## NbPdAuZn in P4mm, tetragonal
r2SCAN results
ΔEf: -0.32 eV/atom